PET-MAD-S 1.6 (machine-learned potential) predicts that Br4 Cu1 In1 [I-4] has a formation energy of -0.91 eV/atom.

SevenNet-l3i5 (machine-learned potential) predicts that Cr1 Nb3 [C2/m] (remark: doubtful: it relaxed to a cell whose proportions differ from the given one's by over 8%) has a formation energy of 0.13 eV/atom.

PET-OMAD-S (machine-learned potential) gives Al3 As4 In3 P2 [Cm] a formation energy of -0.32 eV/atom.

PET-MAD-S 1.6 (machine-learned potential) gives La2Pt2Pd4B [I4/mmm] a formation energy of -0.88 eV/atom.

optB86b-vdW gives Fe3CoPtNi7 [Pmm2] (remark: doubtful: it includes the strain energy of another functional's geometry) a formation energy of -0.09 eV/atom.

rev-vdW-DF2 predicts that CaSn2Cu3O6 [P4mm] has a formation energy of -1.22 eV/atom.

RPA@r2SCAN predicts that Ag1 Zn5 [F-43m] has a formation energy of 0.03 eV/atom.

PET-OMat-S (machine-learned potential) predicts that Ni4 Pd5 [C2/m] has a formation energy of 0.03 eV/atom.

DFT-PBEsol gives Ca3Ga3Si2SbO14 [P321] a formation energy of -2.56 eV/atom.

DFT-HSE06 gives Au1 S6 Sc1 Sr2 [Fm-3m] (remark: doubtful: it includes the strain energy of another functional's geometry) a formation energy of -0.98 eV/atom.

SevenNet-l3i5+D3(BJ) (machine-learned potential) gives CH3SiNO [Pnma] a formation energy of -0.29 eV/atom.

DFT (LDA) predicts that C6H5IN2 [P-1] (remark: doubtful: it includes the strain energy of another functional's geometry) has a formation energy of -0.03 eV/atom.

PET-MAD-S 1.6 (machine-learned potential) predicts that Cd3 Ir4 Si1 [I4/mmm] has a formation energy of 0.07 eV/atom.

rSCAN predicts that O6 Si1 Sn1 Zn2 [R3] (remark: doubtful: it includes the strain energy of another functional's geometry) has a formation energy of -1.99 eV/atom.

DFT-PBEsol predicts that Ca1 La2 O6 Pb1 [R-3] has a formation energy of -2.66 eV/atom.

SevenNet-0 (machine-learned potential) predicts that Ag1 In3 Zr4 [P4/mmm] has a formation energy of -0.26 eV/atom.

rev-vdW-DF2 predicts that N4 Nb3 Ta1 [C2/m] (remark: doubtful: it includes the strain energy of another functional's geometry) has a formation energy of -1.32 eV/atom.

DFT-r2SCAN predicts that As1 Ba2 Pd6 Si1 [R-3m] has a formation energy of -0.74 eV/atom.

BLYP gives In1 Lu4 Pd5 [P4/mmm] (remark: doubtful: it includes the strain energy of another functional's geometry) a formation energy of -0.86 eV/atom.

DFT-HSE06 gives Ba2CdPBi [Cmc21] (remark: doubtful: it includes the strain energy of another functional's geometry) a formation energy of -0.92 eV/atom.

DFT-HSE06 predicts that C2 Ca1 O6 Sn1 [R-3] has a formation energy of -1.83 eV/atom.

DFT-PBEsol predicts that Ge1 S4 Sn3 [P2/c] has a formation energy of -0.40 eV/atom.

DFT-HSE06 predicts that Co1 La3 O1 [Pm-3m] (remark: doubtful: it includes the strain energy of another functional's geometry) has a formation energy of -1.14 eV/atom.

rVV10 predicts that Cd1 Cl2 Mg1 [C2/m] has a formation energy of -1.45 eV/atom.

r2SCAN+D3(BJ) gives Ba1 Ge2 [P-3m1] (remark: doubtful: it includes the strain energy of another functional's geometry) a formation energy of -0.60 eV/atom.

DFT-PBEsol gives Ca1 O8 V3 [C2/m] a formation energy of -2.59 eV/atom.

MACE-MPA-0 (machine-learned potential) predicts that Pt3 Se6 Te2 Zr1 [P3m1] (remark: doubtful: it includes the strain energy of another functional's geometry) has a formation energy of -0.61 eV/atom.

DFT-HSE06 gives SnGeSTe [Pm] (remark: doubtful: it includes the strain energy of another functional's geometry) a formation energy of -0.19 eV/atom.

DFT-PBEsol gives Au1 Bi1 Sn2 [P21/m] a formation energy of -0.08 eV/atom.

DFT-r2SCAN gives Al2 Mn1 V1 [P4/mmm] (remark: doubtful) a formation energy of -0.31 eV/atom.

AM05 gives Co1 Nb1 Rh2 [Ama2] (remark: doubtful: it includes the strain energy of another functional's geometry) a formation energy of -0.37 eV/atom.

N12 gives Ru4 V3 Zn1 [R-3m] a formation energy of -0.27 eV/atom.